Simulation summary

DFT-PBEsol predicts that scandium-doped wurtzite GaN (8.33% of cation sites) ((0001) film at -2% biaxial strain, one quasi-random Ga44Sc4N48 cell, uniform polarization reversal through the layered hexagonal structure) (remark: not checked against measurements) has a polarization switching barrier of 591.1 meV per formula unit and a ΔE between final and initial polarization states, E_final − E_initial, with dopants kept on their original sites of -0.1 meV per formula unit. r²SCAN+rVV10 predicts that Cu (single atom) / free-standing 1L h-BN with tetravacancy (1 B + 3 adjacent atoms missing) (where it lands, in a periodic sheet of 68 atoms) has an ε_HOMO relative to E_vac on the atom's side of -2.84 eV and a LUMO energy referenced to vacuum at the atom-bearing face of -2.30 eV. ωB97M-V//ωB97X-D3(BJ) predicts that the gas-phase ion-pair formation e⁻ + GeMe2(CF3) → GeMe2⁺ + CF3⁻ + e⁻ (remark: not checked against measurements) has a thermochemical threshold at 0 K of 8.13 eV. RPBE//r²SCAN+rVV10 predicts that the removal of one surface atom as GeO(g) on Si0.5Ge0.5(100)-(2×1), with one H on each dimer atom, after adsorbing 19.6 O per nm² (1.23 nm² cell) (remark: not checked against measurements; a rebuilt layer, which a real surface needn't reach; an upper bound; one random arrangement of the alloy) has an energy cost of removal at the easiest site found, with any ligands abstracted from the surface of 1.39 eV. ωB97X-D3(BJ) gives gaseous (SiF3)2O⁻ (doublet, anion of: hexafluorodisiloxane) (remark: the ion is at best metastable) a zero-point energy of 0.607 eV. PW6B95-D3(BJ)//ωB97X-D3(BJ) gives the reactant complex of the gas-phase protolysis Al(CH3CH(CH3)O)(CH3)2 + N2H4 → Al(NH2NH)(CH3)2 + CH3CH(CH3)OH (singlet) (remark: not checked against measurements) an enthalpy change from the free reactants at 298 K of -105.7 kJ/mol. r²SCAN with HSE06 band edges predicts that a N_i center in α-Al2O3 (R-3c, rhombohedral) (remark: a lower state may be missing; the guest may have taken a host atom's site; a further charge may be stable) has a q_min (lowest stable charge state) of -3 e. optB88-vdW//r²SCAN+rVV10 gives the reaction Ru(tmm)(CO)3 → Ru(tmm)(CO)2* + CO (Ru(tmm)(CO)3 = tricarbonyl(trimethylenemethane)ruthenium) at a full inhibitor layer of 3-hexyne (bound by hexyne + H* → C6H11*; 2.5 per nm²), less one molecule per cell, on amorphous HfO2 with 6.7 OH per nm² (1.19 nm² cell) (remark: not checked against measurements; one patch of a glass that a learned potential made) an apparent barrier (transition state vs. separated reactants) of 0.99 eV, an E_TS − E_IS, with the adsorbed state as initial state (IS) of 2.00 eV, a ΔE_TS = E_TS(with inhibitor) − E_TS(without inhibitor), best site on each surface of 0.42 eV, a ΔE_r for forming the adsorbed products from the non-interacting reactants of 0.86 eV and a reaction energy from the separated reactants to the separated products of 0.95 eV. PBEsol on rescaled r²SCAN geometries predicts that C trapped at a vacancy of Al in AlNi (Pm-3m, cubic) (C next to 5 Ni and 1 Al, host Ni displaced off the lattice sites) (remark: not checked against measurements; the lone vacancy reconstructs, with one Ni atom moved from its own site to a site of Al) has an E_b of interstitial C to the vacancy (no ZPE, E_b > 0 for attraction) of 1.32 eV and a vacancy trap binding energy for the carbon interstitial (attraction positive, r2SCAN ZPVE included) of 1.32 eV. DFT (LDA) predicts that a rutile TiO2 supercell (16 formula units) containing 1 oxygen vacancy and 1 Sr substituting for Ti (lowest arrangement found, stress-free, space group Cm, the ideal rutile cell's axes a ≤ b) (remark: not checked against measurements; the rutile cell is partly reconstructed; the rutile cell can't hold a distortion that may lower it; undoped rutile TiO2 comes out much too soft; includes local shifts around the defects) has an average polar displacement of Ti along a of 0.007 Å, a mean polar off-centring of titanium along the b axis of 0.007 Å and an average polar displacement of Ti along c of 0.045 Å. r²SCAN+rVV10 on r²SCAN geometries predicts that an extra Pb atom in amorphous InGaZnO4 (mean over cells' lowest sites) (remark: not checked against measurements; a learned potential made the glass; inside a band) has a (4+/2+) charge transition level above the VBM of -0.05 eV. one-shot HSE06 on r²SCAN+rVV10 orbitals and geometries gives a free-standing (100) slab of antipolar orthorhombic (Pbca) Hf0.5Zr0.5O2 with 6 cation layers (indexed on a 10.0 × 5.2 × 5.1 Å cell, Hf and Zr in alternate planes, at +1.5% biaxial strain, bare) (remark: not checked against measurements) a surface energy γ (mean of both faces, relative to the equally strained crystal) of 1.8 J/m², an E − E_bulk(monoclinic P21/c, unstrained) of 575.0 meV per cation and a ΔE_bulk of the parent crystal at the same strain vs. the strain-free m-phase (P21/c) of 77.5 meV per cation. harmonic transition-state theory on r²SCAN+rVV10//rev-vdW-DF2 gives the reaction Rh(CH3CH(CH2)CH3)F* → Rh(CH3CH(CH2)CH3)* + F* on Al/Rh-terminated RhAl(110) (remark: the same calculation in rev-vdW-DF2 missed its lab check on barriers) a lg(k_fwd/s⁻¹) at 200 °C of 9.7, a lg(k_fwd/s⁻¹) at 300 °C of 10.3, a lg(k_fwd/s⁻¹) at 400 °C of 10.7 and a log10 of the reverse rate constant in s⁻¹ at 300 °C, per site at unit coverages of 7.5. transition-state theory on optB88-vdW//r²SCAN+rVV10 gives bis(ethylcyclopentadienyl)ruthenium adsorbed on a full inhibitor layer of CF3COOH (bound by CF3COOH → C2O2F3* + ½ H2; 6.3 per nm²) on clean (0001) surface of ruthenium (1.57 nm² cell) (remark: not checked against measurements; with estimated vibrations) an Arrhenius activation energy of molecular desorption at 250 °C of 0.97 eV, a log10 of the rate coefficient for molecular desorption in s⁻¹ at 150 °C of 6.7, a log10 of the rate coefficient for molecular desorption in s⁻¹ at 250 °C of 8.9 and a log10 of the rate coefficient for molecular desorption in s⁻¹ at 350 °C of 10.4. r²SCAN ΔSCF predicts that Sb_Sn-Zn_Sn in rutile O2Sn (P4_2/mnm, tetragonal) (charge -1, atom: O with 1 Sb at 1.94 Å, 1 Sn at 2.04 Å and 1 Zn at 2.18 Å, 1.9 Å from the defect) (remark: such values missed their lab check) has an O 1s core-level shift relative to the perfect crystal of -0.64 eV, an O 1s BE shift due to initial-state effects, relative to the perfect lattice of -0.62 eV and a final-state contribution to the O 1s core-level shift relative to the perfect crystal of -0.02 eV. DFT-HSE06 gives Al on Si's site next to Zn on Si's site in diamond cubic Si (Fd-3m) (charge 0, spin 1/2, about Cs symmetry, nucleus: Si with 1 Zn at 2.32 Å and 3 Si at 2.33 to 2.36 Å, 4.06 Å from the atom with the most spin) (remark: the cell is far too small for this state) a net spin within the atom's Voronoi cell of 0.001 electrons, a s-orbital spin population in the atom's PAW sphere of -0.001 electrons and a d-orbital spin population in the atom's PAW sphere of 0.002 electrons. DFT-r2SCAN predicts that InGaZnO4 (R3m) doped with tantalum to 7.7×10²⁰ atoms/cm³ (6.25% of the indium sites) (crystal with Ga and Zn in separate layers, periodic array of neutral dopants, at the undoped r2SCAN lattice, no spin-orbit coupling) (remark: not checked against measurements) has a host-core-aligned shift of the valence band maximum (VBM) with doping of 0.014 eV, an unfolded weight at the valence band edge E_v of 99 %, a percentage contribution of tantalum to the valence band maximum (VBM) of 0.0 %, a conduction-band shift ΔE_c relative to the undoped crystal, aligned at the host cores of -0.016 eV, a Bloch spectral weight of the CB edge of 99 % and a proportion of the CBM wavefunction residing on Ta of 1.0 %. transition-state theory on optB88-vdW//r²SCAN+rVV10 (no better than guessing on published processes) gives the initial uptake of tetrakis(dimethylamido)hafnium after the inhibitor butanethiol (100 Pa; a layer with a one-molecule gap in each cell wherever it stays) on Si0.5Ge0.5(100)-(2×1), with one H on each dimer atom versus amorphous HfO2 with 6.7 OH per nm² (precursor at 10 Pa) (remark: r2SCAN+rVV10 missed its lab check on sticking probabilities; first steps on ideal surfaces, not a film's selectivity; one patch of a glass that a learned potential made; this approach missed its lab check on selectivity; uptake on H-terminated SiGe may be too low; uptake on HfO2 is rough) a log10 of the uptake rate on H-terminated SiGe over that on HfO2 (150 °C) of -0.7, a log10 of the uptake rate on H-terminated SiGe over that on HfO2 (250 °C) of -1.7 and a log10 of the uptake rate on H-terminated SiGe over that on HfO2 (350 °C) of -2.0. HISS gives an O vacancy near the interface of amorphous HfO2 on monolayer WS2 (3.2 Å into the amorphous HfO2 from interface 1, at a site bonded to 3 Hf, Fermi level at the VBM of monolayer WS2, against O2 molecules) (remark: one site in one model; not checked against measurements) a defect formation energy in charge state +1 of 3.72 eV and a defect formation energy in charge state 0 of 6.55 eV. r²SCAN-D4//ωB97X-D3(BJ) gives the gas-phase dissociation SiEtCl2 → SiEtCl + Cl (remark: not checked against measurements) a bond cleavage energy at 0 K of 3.71 eV. RPBE//rev-vdW-DF2 predicts that the elementary step BHN(C(CH3)(NCH(CH3)2))(CH(CH3)2)* → BH* + iPr-AMD* over Cu(111) (iPr-amd: N,N'-diisopropylacetamidinate) has an intrinsic activation energy of the surface step, from the adsorbed reactant of 1.60 eV. r²SCAN ΔSCF on r²SCAN+rVV10 geometries gives a surface O atom (bonded to H and 2 Zn; donating an H bond to O; 0.1 Å above the adsorbate-free surface's top heavy atom) beside the adsorbed product of the step O-H* + Hf(NMe2)4 → O-Hf(NMe2)3* + HNMe2 on hydroxylated wurtzite ZnO(0001) surface with 5.6 OH per nm² in bridge sites (coverage 0.92 per nm²) (remark: its lab check passed, but had no case like this; the slab has an unscreened polarization field; the product may have lower forms) a final-state relaxation term in BE(O 1s) − BE(substrate O 1s) of 0.80 eV. a collision-limit estimate on CCSD(T)//PBE0-D3(BJ) gives the gas-phase reaction Ru(vtms)(CO)4 → Ru(CO)4 + SiMe3(vinyl) (vtms: vinyltrimethylsilane) (remark: not checked against measurements) an upper limit of log10 k∞ (k∞ in s⁻¹) at 200 °C of 5.4, an upper limit of log10 k∞ (k∞ in s⁻¹) at 300 °C of 8.0 and an upper limit of log10 k∞ (k∞ in s⁻¹) at 400 °C of 9.8. transition-state theory with Eckart tunneling on PBE0-D3(BJ)//ωB97X-D3(BJ) predicts that the reaction of SiH3N(CH3)2 with HCl to form SiH2ClN(CH3)2 and H2 in the gas phase (remark: the same calculation in ωB97M-V missed its lab check on rates) has a log10 of the bimolecular rate constant in cm³/(molecule·s) at 100 °C (high-pressure limit) of -27.3, a log10 of the bimolecular rate constant in cm³/(molecule·s) at 200 °C (high-pressure limit) of -24.3, a log10 of the bimolecular rate constant in cm³/(molecule·s) at 300 °C (high-pressure limit) of -22.4 and a log10 of the bimolecular rate constant in cm³/(molecule·s) at 400 °C (high-pressure limit) of -21.0.